DFT results

SevenNet-0 (machine-learned potential) predicts that Ca2Mg2OF6 (Pmmn) (remark: doubtful: the cell and its end members may not have kept one structure) has a mixing energy relative to Mg4OF6 and Ca4OF6 in the P42/nmc structure of 29.14 meV per atom.